Computed values

Calculations on gaseous Cr(CO)4(SMe2) (name: tetracarbonyl(dimethyl sulfide)chromium) with ωB97M-V//ωB97X-D3(BJ) yield a Cr 3d character of the vertically ionized orbital of 70 %, an O 2p character of the vertically ionized orbital of 15 %, a C 2p character of the vertically ionized orbital of 11 % and an RMS radius of the orbital vacated by vertical ionization of 1.6 angstrom.

With r2SCAN+rVV10, we obtain for the band of the Si-O stretch of OH bonded to Si (one mode per cell) at the reacting site after the step O-H* + Hf(OEt)4 → O-Hf(OEt)3* + EtOH on alpha-cristobalite SiO2 (101) surface carrying 4.9 × 10¹⁴ single silanols/cm² (1.6 nm² surface cell) (remark: not checked against measurements; the product may have lower forms) a per-cell infrared absorption intensity for light polarized normal to the surface of 58 km/mol.